DFT results

Compound & Space group & System & Method & Remark & Result \\
\hline
Ca$_{4}$AuZn(1 0 1) surface & P4/mmm, No. 123 & 10.5 Å film & rev-vdW-DF2 & - & density of states within about 0.2 eV of the Fermi energy 1.022 states/eV per atom \\
Ti2CrIr & P4/mmm & - & HSE12s & - & atomic volume 14.0 A^3/atom \\
YHf$_{4}$Ru$_{5}$ & P4/mmm, No. 123 & - & PET-OMAD-S (machine-learned potential) & without LO-TO splitting & maximum zone-center phonon frequency (no LO-TO splitting) 227 cm⁻¹ \\
Sc$_{3}$In$_{2}$AlN$_{6}$ & P-3m1, No. 164 & neutral Al-on-In antisite defect (Al$_{In}$), 36-atom cell & DFT-r2SCAN & - & average displacement of first-nearest-neighbor atoms away from the defect site -0.144 angstrom; maximum displacement of a host atom from its unrelaxed position 0.145 angstrom \\